r2SCAN+rVV10 predicts that rocksalt-structured Zn0.67Mg0.33O with substitutional In (8.33% of cation sites) and charge-compensating cation vacancies (4.17% of cation sites) (zero stress, one Zn26Mg16In4O48 special quasirandom structure (SQS)) has a unit-cell volume per cation site of 19.43 Å3.
transition-state theory on RPBE//r2SCAN+rVV10 predicts that the reaction O-Sn(tBu)(NMe2)2* + H2O → O-Sn(tBu)(NMe2)(OH)* + HNMe2 (co-reactant's ligand exchange; following O-H* + Sn(tBu)(NMe2)3 → O-Sn(tBu)(NMe2)2* + HNMe2; the grafted Sn is bonded to one O of the surface) on bixbyite-structure In2O3(111) surface hydroxylated with 3.4 bridge-bonded OH per nm² (surface supercell of 1.78 nm²) (remark: r2SCAN+rVV10 missed its lab check on barriers; a higher saddle may lie on the way) has a lg(r/s⁻¹) per free surface site, gas → TS, 1 Torr, 100 °C of -3.9, a lg(r/s⁻¹) per free surface site, gas → TS, 1 Torr, 200 °C of -2.6, a lg(r/s⁻¹) per free surface site, gas → TS, 1 Torr, 300 °C of -1.8, a lg(r/s⁻¹) per free surface site, gas → TS, 1 Torr, 400 °C of -1.1, a log10 of the rate coefficient in s⁻¹ for crossing the barrier out of the adsorbed state at 100 °C of 2.0 and a log10 of the rate coefficient in s⁻¹ for crossing the barrier out of the adsorbed state at 200 °C of 4.1.